{"compound": "silicon-boron-hydrogen glass (53 at.% Si, 34 at.% B and 13 at.% H, 2.191 g/cm3)", "method": "r²SCAN+rVV10", "remark": "a learned potential made the glass; this method failed its lab check; its conductivities tend to be low", "Allen-Feldman thermal conductivity at 100 K [W/(m K)]": 0.365, "Allen-Feldman thermal conductivity at 150 K [W/(m K)]": 0.488, "Allen-Feldman thermal conductivity at 200 K [W/(m K)]": 0.560, "Allen-Feldman thermal conductivity at 250 K [W/(m K)]": 0.603, "Allen-Feldman thermal conductivity at 400 K [W/(m K)]": 0.662, "Allen-Feldman thermal conductivity at 500 K [W/(m K)]": 0.679}
{"compound": "Si-C glass (41 at.% C, balance Si, 2.348 g/cm3)", "method": "r²SCAN+rVV10", "remark": "a learned potential made the glass; this method failed its lab check; its conductivities tend to be low", "Allen-Feldman thermal conductivity at 600 K [W/(m K)]": 0.980}
{"compound": "Si0.95Ca0.05O1.95 glass", "method": "r²SCAN+rVV10", "remark": "a learned potential made the glass; this method failed its lab check; its conductivities tend to be low", "Allen-Feldman thermal conductivity at 600 K [W/(m K)]": 1.16}
{"compound": "silicon zirconium oxynitride glass (Zr/(Si+Zr) = 0.05, N/(N+O) = 0.95)", "method": "r²SCAN+rVV10", "remark": "a learned potential made the glass; this method failed its lab check; its conductivities tend to be low", "Allen-Feldman thermal conductivity at 100 K [W/(m K)]": 0.461, "Allen-Feldman thermal conductivity at 150 K [W/(m K)]": 0.764, "Allen-Feldman thermal conductivity at 200 K [W/(m K)]": 1.01, "Allen-Feldman thermal conductivity at 250 K [W/(m K)]": 1.19, "Allen-Feldman thermal conductivity at 400 K [W/(m K)]": 1.52, "Allen-Feldman thermal conductivity at 500 K [W/(m K)]": 1.63}
{"compound": "Ge0.23Te0.29Se0.48 glass", "method": "r²SCAN+rVV10", "remark": "a learned potential made the glass; this method failed its lab check; its conductivities tend to be low", "Allen-Feldman thermal conductivity at 600 K [W/(m K)]": 0.124}
{"compound": "Zn0.5Ge0.3W0.2O1.7 glass", "method": "r²SCAN+rVV10", "remark": "a learned potential made the glass; this method failed its lab check; its conductivities tend to be low", "Allen-Feldman thermal conductivity at 600 K [W/(m K)]": 0.686}
{"compound": "Si0.5Y0.29La0.21O1.75 glass", "method": "r²SCAN+rVV10", "remark": "a learned potential made the glass; this method failed its lab check; its conductivities tend to be low", "Allen-Feldman thermal conductivity at 100 K [W/(m K)]": 0.383, "Allen-Feldman thermal conductivity at 150 K [W/(m K)]": 0.503, "Allen-Feldman thermal conductivity at 200 K [W/(m K)]": 0.582, "Allen-Feldman thermal conductivity at 250 K [W/(m K)]": 0.637, "Allen-Feldman thermal conductivity at 400 K [W/(m K)]": 0.731, "Allen-Feldman thermal conductivity at 500 K [W/(m K)]": 0.764}
{"compound": "Ge0.38Sb0.19S0.43 glass", "method": "r²SCAN+rVV10", "remark": "a learned potential made the glass; this method failed its lab check; its conductivities tend to be low", "Allen-Feldman thermal conductivity at 100 K [W/(m K)]": 0.179, "Allen-Feldman thermal conductivity at 150 K [W/(m K)]": 0.195, "Allen-Feldman thermal conductivity at 200 K [W/(m K)]": 0.202, "Allen-Feldman thermal conductivity at 250 K [W/(m K)]": 0.206, "Allen-Feldman thermal conductivity at 400 K [W/(m K)]": 0.211, "Allen-Feldman thermal conductivity at 500 K [W/(m K)]": 0.212}
{"compound": "Ta0.38Nb0.3Zr0.22Y0.1O2.29 glass", "method": "r²SCAN+rVV10", "remark": "a learned potential made the glass; this method failed its lab check; its conductivities tend to be low", "Allen-Feldman thermal conductivity at 100 K [W/(m K)]": 0.390, "Allen-Feldman thermal conductivity at 150 K [W/(m K)]": 0.529, "Allen-Feldman thermal conductivity at 200 K [W/(m K)]": 0.629, "Allen-Feldman thermal conductivity at 250 K [W/(m K)]": 0.701, "Allen-Feldman thermal conductivity at 400 K [W/(m K)]": 0.822, "Allen-Feldman thermal conductivity at 500 K [W/(m K)]": 0.861}
{"compound": "Al0.39Hf0.37Nb0.24O1.93 glass", "method": "r²SCAN+rVV10", "remark": "a learned potential made the glass; this method failed its lab check; its conductivities tend to be low", "Allen-Feldman thermal conductivity at 100 K [W/(m K)]": 0.385, "Allen-Feldman thermal conductivity at 150 K [W/(m K)]": 0.563, "Allen-Feldman thermal conductivity at 200 K [W/(m K)]": 0.704, "Allen-Feldman thermal conductivity at 250 K [W/(m K)]": 0.810, "Allen-Feldman thermal conductivity at 400 K [W/(m K)]": 0.990, "Allen-Feldman thermal conductivity at 500 K [W/(m K)]": 1.05}
{"compound": "In0.61Mg0.2Zn0.19O1.31 glass", "method": "r²SCAN+rVV10", "remark": "a learned potential made the glass; this method failed its lab check; its conductivities tend to be low", "Allen-Feldman thermal conductivity at 600 K [W/(m K)]": 0.864}
{"compound": "amorphous Si49Al26Ba25 oxide", "method": "r²SCAN+rVV10", "remark": "a learned potential made the glass; this method failed its lab check; its conductivities tend to be low", "Allen-Feldman thermal conductivity at 600 K [W/(m K)]": 0.788}